Simulation summary

With r2SCAN meta-GGA, we obtain for Ba₂GaSn₄ (No. 11) a mean Bader charge (Ba) of 1.26 e, a mean Bader charge (Ga) of -0.22 e and a mean Bader charge (Sn) of -0.58 e.

Calculations on AgCrZrS₄ (No. 74) with r2SCAN meta-GGA yield a nearest neighbours (Cr–S) of 2.44 Å, a nearest neighbours (Ag–S) of 2.47 Å and a nearest neighbours (Zr–S) of 2.57 Å.

With r2SCAN meta-GGA, we obtain for LaMg6Sn2 (P4/mmm) an elastic constant (C11) of 81.2 GPa, an elastic constant (C12) of 30.1 GPa, an elastic constant (C13) of 34.0 GPa, an elastic constant (C33) of 70.7 GPa, an elastic constant (C44) of 23.8 GPa and an elastic constant (C66) of 32.3 GPa.

Calculations on C₁₀H₂₀N₂O₂ (No. 2) with r²SCAN+rVV10 yield an energy above hull of 69 meV/atom, a cohesive energy of 4.39 eV/atom and a density of 1.21 g/cm³.

Calculations on TlZnRuF₆ (No. 74) with HSE06 hybrid DFT yield a calculated least direct gap of 2.61 eV.

With r²SCAN+rVV10, we obtain for MnZrS₄ (No. 10) a calculated least direct gap of 0.82 eV.

With r2SCAN meta-GGA, we obtain for MgAu₃Zn₂ (No. 123) a shear modulus of 28.9 GPa, a Young's modulus of 80.0 GPa, a Poisson ratio of 0.39, a density of 12.7 g/cm³, a hydrostatic bulk modulus of 117 GPa and a universal anisotropy index of 4.1.

With r2SCAN meta-GGA, we obtain for Y₂HfN₃ (No. 71) a field gradient Vzz (Y) of -2.67 ×10²¹ V/m², a field gradient's asymmetry (Y) of 0.85, a field gradient Vzz (Hf) of 17.8 ×10²¹ V/m², a field gradient's asymmetry (Hf) of 0.25, a quadrupole coupling size (Hf) of 1452 MHz and a highest NQR line (Hf) of 309 MHz.